Calculated properties

We ran SevenNet-l3i5 (machine-learned potential) on trigonal Ni4CuAu [P-3m1, trigonal] (1 + 1 superlattice) and found that its shear modulus (Hill average) is 46.00 GPa, its Young's modulus (Hill average) is 123.9 GPa, its elastic constant C11 is 204.0 GPa, its elastic constant C12 is 89.15 GPa, its elastic constant C13 is 101.7 GPa and its elastic constant C33 is 222.7 GPa.

When HfZrTi2Ge2 [P4mm] (1 + 1 superlattice) is calculated with RPA@r2SCAN, the formation energy is -0.7 eV/atom.

We ran DFT (r2SCAN) on RbTlK2Cd2O4 [P4mm] (1 + 1 superlattice) and found that its volume is 22 Å³/atom.

When CaNiPdGeSi [P4/nmm] (1 + 1 superlattice) is calculated with optB86b-vdW (remark: doubtful: it includes the strain energy of another functional's geometry), the formation energy is -0.7 eV/atom.